Simulation summary

a parallel bilayer of MgI2 in AbC AbC stacking, sites lettered from the bottom, anions in capitals; rev-vdW-DF2 (remark: not checked against measurements; sensitive to the choice of valence shells); interlayer spacing between the facing atomic planes 3.498 Å
In-Ga-Zn oxide (amorphous, 2:1:3 metal atomic ratio), O atom (bonded to 2 In and 2 Zn; to 2 In and 1 Zn without the defect; 3.89 Å from the defect) at interstitial H (charge -1; as a hydroxyl; nearest metals Zn at 2.5 Å, In at 2.5 Å, Zn at 2.5 Å, Zn at 2.6 Å and In at 2.7 Å); r²SCAN (remark: not checked against measurements; a learned potential made the glass; it may ionize in a larger cell; metals trap two of the electrons, and in HSE06 such forms are almost never as stable as charge +1; without the cell's charged background, about 0.2 eV higher per unit of positive charge; with the core hole its sign may differ); initial-state O 1s binding-energy shift (relative to its element's mean in the defect-free film) -0.32 eV; initial-state O 1s binding-energy shift (relative to the same atom without the defect) -0.57 eV
hydroxylated α-Al2O3(0001) (15.3 bridging OH nm⁻²), reaction O-H* + O-Al(OMe)2* → (O)2Al(OMe)* + MeOH (later ligand exchange; following O-H* + Al(OMe)3 → O-Al(OMe)2* + MeOH; the grafted Al is bonded to one O and two OH of the surface), calculated in a cell of 1.37 square nanometers; HSE06-D3(BJ)//r2SCAN+rVV10 (remark: not checked against measurements); reaction energy (to the separated products) 0.51 eV; reaction energy (to the adsorbed products, before desorption) -0.21 eV; desorption energy of the gaseous product 0.72 eV
one fluorine atom on free-standing monolayer hexagonal BN with a 21.8° tilt boundary made of pentagons and heptagons, with N–N bonds, relaxed defect has inequivalent sides, one taken as the top; r2SCAN+rVV10 (remark: r2SCAN+rVV10 missed the one such barrier measured; bonds of the sheet break open); energy relative to the free atom (at the transition state for passing through) 1.11 eV; energy relative to ½ F2 (at the transition state for passing through) 1.95 eV; energy relative to an adatom on the pristine sheet (at the transition state for passing through) 2.74 eV
perovskite-phase SrZrO3 with 1 zinc substituted for zirconium and 1 oxygen vacancy for every 8 formula units, stress-free P1 cell, most stable ordering found, pseudocubic frame with a ≤ b ≤ c; DFT-LDA (remark: the same calculation in PBEsol on the r2SCAN+rVV10 structure missed its lab check); optical permittivity along a 4.54; optical permittivity along b 4.59; optical permittivity along c 4.60
a-In-Ga-O (cation ratio In:Ga = 3:1), In atom (bonded to 5 O at 2.04 to 2.30 Å), melt-quench model no. 6, without defects; LAK on r2SCAN geometries (remark: such values missed their lab check, which had only other elements; a learned potential made the glass); quadrupole coupling C_Q of ¹¹⁵In -183 MHz
gallium monoarsenide, H-Sn pair (H(i)–Sn(Ga)), charge +1, spin 1/2, about C3v symmetry, nucleus: Sn with 4 As at 2.60 to 2.95 Å, part of the defect and with the most spin; HSE (remark: this charge is never the stable one); net spin on the atom (in its Voronoi cell) 0.330 electrons; net s spin on the atom (in its PAW sphere) 0.090 electrons; net p spin on the atom (in its PAW sphere) 0.157 electrons; net f spin on the atom (in its PAW sphere) 0.001 electrons
anatase titanium(IV) oxide, N-on-O substitution, M_tot = 2 μ_B at q = +3, M_tot = 1 μ_B at q = +2, metastable state at q = +3; HISS (remark: one charge is never the lowest (negative U); a lower electronic state was found; such values missed their lab check); vertical emission energy if radiative (electron capture at charge +3) 0.80 eV
dissociation of adsorbed Hf(NH3)Br2 into adsorbed Hf(NH2)Br2 and H on the Hf/N-terminated HfN(100) surface; r2SCAN+rVV10//rev-vdW-DF2 (remark: the same calculation in rev-vdW-DF2 missed its lab check; the barrier may be too low, as DFT didn't follow the whole path); activation barrier from the adsorbed reactant 0.65 eV
magnesium interstitial in amorphous ZrB2, relaxed from the largest voids, site-averaged; RPBE on r2SCAN geometries (remark: not checked against measurements; a learned potential made the glass); solution energy (against bulk Mg) 1.21 eV
gaseous ZrF4(SMe2), name: (dimethyl sulfide)tetrafluorozirconium; binary-encounter-Bethe (BEB) theory on G0W0 levels//ωB97X-D3(BJ) (remark: not checked against measurements); total electron-impact ionization cross section at 12 eV 0.204 Å²; total electron-impact ionization cross section at 15 eV 0.950 Å²; total electron-impact ionization cross section at 20 eV 4.42 Å²; total electron-impact ionization cross section at 30 eV 10.1 Å²; total electron-impact ionization cross section at 50 eV 15.5 Å²; total electron-impact ionization cross section at 70 eV 17.3 Å²
O interstitial near the amorphous Al2O3/amorphous In3GaZn2O8 interface, 5.6 Å deep in the a-Al2O3 layer measured from interface 1, with bonds to 1 Al and 1 O when charged 0, and to 3 Al when charged -2; HSE (remark: one site in one model; this method missed its lab check); transition level above valence band of amorphous In3GaZn2O8 (0/-2) 2.05 eV; transition level below conduction band of amorphous In3GaZn2O8 (0/-2) 0.21 eV; transition level above valence band of amorphous Al2O3 (0/-2) 2.16 eV; transition level below conduction band of amorphous Al2O3 (0/-2) 3.28 eV
loss of one H atom from adsorbed CHCHCHCHCCH to the W(110) surface, leaving CHCCHCHCCH* and H*; rev-vdW-DF2; C-H distance in the transition state (breaking bond) 1.46 Å; magnitude of the transition state's imaginary frequency (rigid slab) 664 cm-1; net Bader charge on the adsorbate in the transition state -2.48 e; zero-point correction to the forward barrier -0.10 eV
bare Pd(111), Zn atom (in C2H5Zn; bonded to C, and to 3 Pd of the surface) of the adsorbed product of the step ZnEt2 → ZnEt* + Et*, coverage 0.95 per nm²; r2SCAN+rVV10 (remark: the product may have lower forms); bond length Zn-C 1.96 Å; shortest bond length Zn-Pd (to the surface) 2.49 Å; longest bond length Zn-Pd (to the surface) 2.54 Å; height above the adsorbate-free surface's top heavy atom 1.9 Å
the gas-phase oxidative addition NiCl2 + HI → NiHCl2I; PBE0-D3(BJ)//ωB97X-D3(BJ) (remark: the same calculation in ωB97M-V missed its lab check on transition metals' reaction enthalpies; spin-contaminated; a species has a lower, rearranged form); reaction enthalpy at 298 K 119.7 kJ/mol
carborundum (P6_3mc), P_Si at the C core of the vacancy-type Frank partial, 4H polytype, b = 1/4[0001], line direction ⟨11-20⟩, fault plane (0001), lowest-energy core found, one defect every 12.3 Å along the line; dielectric-dependent r2SCAN hybrid on r2SCAN geometries (remark: the same calculation in r2SCAN missed its lab check in Si); binding energy to the dislocation (positive if they attract, charge +1) 0.64 eV
Al(C2H5)Cl2 adsorbed on η2-CuAl(001) terminated by Al and Cu (axes b < c < a); r2SCAN+rVV10//rev-vdW-DF2 (remark: the same calculation in rev-vdW-DF2 missed its lab check); adsorption energy (negative if bound) -2.32 eV; formation energy (against Al(s), CH4(g), HCl(g) and H2(g)) -2.98 eV
loss of one H atom from adsorbed CH3C(C)OH to the Ir(100) surface, leaving CH2C(C)OH* and H*; harmonic transition-state theory on rev-vdW-DF2 (remark: this method missed its lab check on barriers); log10 of the forward rate constant in s⁻¹ (200 °C) 3.1; log10 of the forward rate constant in s⁻¹ (300 °C) 4.6; log10 of the forward rate constant in s⁻¹ (400 °C) 5.7; log10 of the backward rate constant in s⁻¹ (300 °C, per site at unit coverages) 5.0
monoclinic (P21/c) HfO2 with Sr on 3.12% of the cation sites and Nb on 6.25% of the cation sites, stress-free, one quasi-random Hf29Nb2SrO64 cell; r²SCAN (remark: not checked against measurements); shortest edge of the pseudocubic cell 5.122 Å; middle edge of the pseudocubic cell 5.192 Å; longest edge of the pseudocubic cell 5.299 Å
NH2NH adsorbed on the (0001) surface of Ru precovered with 1.3 chd per nm², 1.59 nm² cell, chd: 1,3-cyclohexadiene; rev-vdW-DF2 (remark: this method missed its lab check on clean surfaces; the search may have missed a lower arrangement of the layer); formation energy (against NH3(g) and H2(g)) 0.29 eV
monoclinic hafnium dioxide (P2_1/c), H-S pair (H(i)–S(O)), charge 0, spin 1/2, on the O site with 3 Hf at a mean 2.08 Å, about C1 symmetry, nucleus: Hf with 1 H at 1.98 Å, 6 O at 2.05 to 2.39 Å and 1 S at 2.39 Å, 1.98 Å from the atom with the most spin; DD-PBE0 on HSE06 geometries (remark: this charge is never the stable one; the isotropic part lacks core polarization); isotropic ¹⁷⁷Hf hyperfine coupling a -17.4 MHz; axial ¹⁷⁷Hf hyperfine coupling b (A∥ = a + 2b) 8.01 MHz
cubic lanthanum(III) oxide, interstitial Pt atom, growth conditions chosen to minimise the dopant's formation energy, Pt chemical potential 0 eV referenced to the element; r2SCAN with HSE06 band edges (remark: a lower state may be missing; the guest may have taken a host atom's site; not checked against measurements); formation energy with Fermi level at valence band top (charge -2) 9.97 eV
one Zn atom filling a single Ti vacancy 0.8 Å beneath the Si/Ti-terminated (210) facet of TiSi, axes b < c < a; r2SCAN+rVV10 on rescaled rev-vdW-DF2 geometries (remark: the same calculation in rev-vdW-DF2 missed its lab check on pure metals); substitution energy (Zn taken from solid Zn, Ti returned to solid Ti) 2.24 eV; segregation energy (from the like site 5.1 Å deep, negative if this site is favored) -1.12 eV
monolayer Ga2SSe2 in the α-In2Se3 structure with atomic sequence Se–Ga–S–Ga–Se from bottom to top, octahedrally coordinated cations with a centred middle anion (AbCaB), lattice of the polar phase; r2SCAN+rVV10 (remark: not checked against measurements); energy relative to the polar form 609.25 meV per 5-atom cell
monoclinic zirconium oxide, O-Ti pair (O(i)–Ti(Zr)), charge +1, spin 1/2, about C1 symmetry, nucleus: Zr with 8 O at 2.05 to 2.78 Å, 2.78 Å from the atom with the most spin; r2SCAN on HSE06 geometries (remark: the isotropic part lacks core polarization; in a test radical the isotropic part was over 25% off the all-electron value); axial ⁹¹Zr hyperfine coupling b (A∥ = a + 2b) -1.91 MHz
reaction H2* → 2 H* on Ni-terminated δ-Ni2Si(100) (axes b < a < c) precovered with 13.4 Si per nm², 1.05 nm² of surface per periodic cell; r2SCAN+rVV10//rev-vdW-DF2 (remark: the same calculation in rev-vdW-DF2 missed its lab check on clean surfaces' barriers; the surface itself rearranges); reverse activation barrier from the separately adsorbed products 2.51 eV
Pca2₁ HfO2 with 6.25% Tb on cation sites, compensated by vacancies on 1.56% of O sites, at zero stress, single quasirandom Hf30Tb2O63 supercell without domain walls, tensor axes: 1 long axis, 3 along P (P = 0 in fluorite); HSE (remark: not checked against measurements); piezoelectric constant e33 -1.25 C/m²; piezoelectric constant e31 -1.67 C/m²; piezoelectric constant e32 -1.37 C/m²; piezoelectric constant e15 -0.28 C/m²; piezoelectric constant e24 0.51 C/m²
the reaction TiO(CH3CH(CH3)O)2* → Ti(CH3CH(CH3)O)2* + O* on N/Ti-terminated TiN(100); optB88-vdW//rev-vdW-DF2 (remark: the same calculation in rev-vdW-DF2 missed its lab check); activation barrier from the adsorbed reactant 2.55 eV
ferroelectric o-phase (Pca21) Hf0.5Zr0.5O2 (001) layer between two grounded W (110) contacts, thickness: 8 cation planes, alloy: ordered, electrodes: bcc W strained to the film, model: abrupt, single-domain, P reference: cubic fluorite, top interface: 100% Sc on the outermost cation sites and 1/2 O removed per site, P direction: top to bottom; LDA on r2SCAN+rVV10 geometries (remark: the same calculation in HSE06 missed its lab check); electron barrier (interface that the polarization points away from) 2.02 eV; electron barrier (interface that the polarization points toward) 1.69 eV; hole barrier (interface that the polarization points away from) 1.98 eV; hole barrier (interface that the polarization points toward) 2.31 eV
amorphous InGaZnO4 surface with OH at an areal density of 6.9 nm⁻², surface Ga atom (bonded to 3 O, and to N of the adsorbate; 1.4 Å below the adsorbate-free surface's top heavy atom) beside the adsorbed product of the step O-H* + O-Zr(C5H5)(NMe2)2* → (O)2Zr(C5H5)(NMe2)* + HNMe2 (earlier: ZrCp(NMe2)3 binds at O-H and loses NMe2 as HNMe2), surface coverage 0.86 nm⁻²; r2SCAN ΔSCF on r2SCAN+rVV10 geometries (remark: its lab check passed, but had no case like this; one small patch, and a learned potential made the glass; the surface is metastable, as it has a lower form; the product may have lower forms); core-level Ga 2p3/2 binding-energy shift (relative to the substrate's own line) 1.00 eV; initial-state part of the Ga 2p3/2 shift (relative to the substrate's own line) 1.08 eV; final-state (screening) part of the Ga 2p3/2 shift (relative to the substrate's own line) -0.08 eV
a single Ti adatom on Mo(110) under 1.5% of biaxial compression; transition-state theory on r2SCAN+rVV10 (remark: not checked against measurements); rate per path of hopping in the easiest direction (25 °C) 2.3e+06 s⁻¹; rate per path of hopping in the easiest direction (100 °C) 3.9e+07 s⁻¹; rate per path of hopping in the easiest direction (250 °C) 9.9e+08 s⁻¹; rate per path of hopping in the easiest direction (400 °C) 6e+09 s⁻¹
reaction Zr(CH3)2Cp2(g) + 2 SiH4(g) → ZrSi2(s) + CpH(g) + 7/2 C2H4(g) + 2 H2(g); rev-vdW-DF2 (remark: this method missed its lab check, putting depositions too far uphill); electronic reaction energy 0.91 eV; reaction free energy with each gas at 1 bar (200 °C) -1.31 eV; reaction free energy with each gas at 1 bar (300 °C) -1.79 eV; reaction free energy with each gas at 1 bar (400 °C) -2.27 eV